Compound	System	Method	Remark	Electron energy at which the ionization cross section peaks [eV]
gaseous BaI2	name: barium diiodide	binary-encounter-Bethe (BEB) theory on G0W0 levels//ωB97X-D3(BJ)	not checked against measurements; too low, as an outer core shell is left out	45
gaseous SnCl4(SMe2)	name: tetrachloro(dimethyl sulfide)tin	binary-encounter-Bethe (BEB) theory on G0W0 levels//ωB97X-D3(BJ)	not checked against measurements	67
gaseous AlH2(OH2)	name: aquadihydridoaluminium	binary-encounter-Bethe (BEB) theory on G0W0 levels//ωB97X-D3(BJ)	not checked against measurements	57
gaseous GaMe3(C2H4)	name: (ethylene)trimethylgallium	binary-encounter-Bethe (BEB) theory on G0W0 levels//ωB97X-D3(BJ)	not checked against measurements	72
gaseous Mg(iPr)Cl	name: chloro(isopropyl)magnesium	binary-encounter-Bethe (BEB) theory on G0W0 levels//ωB97X-D3(BJ)	not checked against measurements	66
gaseous ZnEt(NiPr2)	name: (diisopropylamido)(ethyl)zinc	binary-encounter-Bethe (BEB) theory on G0W0 levels//ωB97X-D3(BJ)	not checked against measurements	76
gaseous SnF2(NH2)2	name: diamidodifluorotin	binary-encounter-Bethe (BEB) theory on G0W0 levels//ωB97X-D3(BJ)	not checked against measurements	89
gaseous SiCl(OH)3	name: chlorotrihydroxysilane	binary-encounter-Bethe (BEB) theory on G0W0 levels//ωB97X-D3(BJ)	not checked against measurements	85
gaseous In(OiPr)2	name: diisopropoxoindium	binary-encounter-Bethe (BEB) theory on G0W0 levels//ωB97X-D3(BJ)	not checked against measurements	78
gaseous BFCl2	name: dichlorofluoroborane	binary-encounter-Bethe (BEB) theory on G0W0 levels//ωB97X-D3(BJ)	not checked against measurements	80
gaseous SeH(NHtBu)	name: (tert-butylamido)hydridoselenium	binary-encounter-Bethe (BEB) theory on G0W0 levels//ωB97X-D3(BJ)	not checked against measurements	70
gaseous GeFI3	name: fluorotriiodogermane	binary-encounter-Bethe (BEB) theory on G0W0 levels//ωB97X-D3(BJ)	not checked against measurements	59
gaseous SiF(NMe2)2	name: bis(dimethylamido)fluorosilicon	binary-encounter-Bethe (BEB) theory on G0W0 levels//ωB97X-D3(BJ)	not checked against measurements	76
gaseous TeMeCl	name: chloro(methyl)tellurium	binary-encounter-Bethe (BEB) theory on G0W0 levels//ωB97X-D3(BJ)	not checked against measurements	60
gaseous Bi(vinyl)	name: vinylbismuth	binary-encounter-Bethe (BEB) theory on G0W0 levels//ωB97X-D3(BJ)	not checked against measurements	57
gaseous Sb(SiH3)3	name: tris(silyl)antimony	binary-encounter-Bethe (BEB) theory on G0W0 levels//ωB97X-D3(BJ)	not checked against measurements	54
gaseous SiF(OEt)	name: ethoxofluorosilicon	binary-encounter-Bethe (BEB) theory on G0W0 levels//ωB97X-D3(BJ)	not checked against measurements	82
gaseous MgBr(OH)	name: bromo(hydroxo)magnesium	binary-encounter-Bethe (BEB) theory on G0W0 levels//ωB97X-D3(BJ)	not checked against measurements	64
gaseous c-C5F8	name: octafluorocyclopentene	binary-encounter-Bethe (BEB) theory on G0W0 levels//ωB97X-D3(BJ)	not checked against measurements	114
gaseous Ge(NHMe)4	name: tetrakis(methylamino)germane	binary-encounter-Bethe (BEB) theory on G0W0 levels//ωB97X-D3(BJ)	not checked against measurements	73
gaseous AlBr3(SMe2)	name: tribromo(dimethyl sulfide)aluminium	binary-encounter-Bethe (BEB) theory on G0W0 levels//ωB97X-D3(BJ)	not checked against measurements	62
gaseous Sb(SMe)3	name: tris(methanethiolato)antimony	binary-encounter-Bethe (BEB) theory on G0W0 levels//ωB97X-D3(BJ)	not checked against measurements	61
gaseous GeBr2	name: dibromogermylene	binary-encounter-Bethe (BEB) theory on G0W0 levels//ωB97X-D3(BJ)	not checked against measurements	57
gaseous SiCl(NH2)2	name: diamidochlorosilicon	binary-encounter-Bethe (BEB) theory on G0W0 levels//ωB97X-D3(BJ)	not checked against measurements	70
gaseous SnMe3(SiH3)	name: trimethyl(silyl)tin	binary-encounter-Bethe (BEB) theory on G0W0 levels//ωB97X-D3(BJ)	not checked against measurements	62
gaseous Te(SiMe3)Cl	name: chloro(trimethylsilyl)tellurium	binary-encounter-Bethe (BEB) theory on G0W0 levels//ωB97X-D3(BJ)	not checked against measurements	62
gaseous GeMe3Et	name: ethyltrimethylgermane	binary-encounter-Bethe (BEB) theory on G0W0 levels//ωB97X-D3(BJ)	not checked against measurements	68
gaseous GeHMe2	name: hydridodimethylgermanium	binary-encounter-Bethe (BEB) theory on G0W0 levels//ωB97X-D3(BJ)	not checked against measurements	64
gaseous AsBr2	name: arsenic dibromide	binary-encounter-Bethe (BEB) theory on G0W0 levels//ωB97X-D3(BJ)	not checked against measurements	58
gaseous AlHMeCl	name: chlorohydrido(methyl)aluminium	binary-encounter-Bethe (BEB) theory on G0W0 levels//ωB97X-D3(BJ)	not checked against measurements	65
gaseous P(SiMe3)Cl2	name: dichloro(trimethylsilyl)phosphine	binary-encounter-Bethe (BEB) theory on G0W0 levels//ωB97X-D3(BJ)	not checked against measurements	66
gaseous PMe2(OSiMe3)	name: dimethyl(trimethylsiloxy)phosphine	binary-encounter-Bethe (BEB) theory on G0W0 levels//ωB97X-D3(BJ)	not checked against measurements	70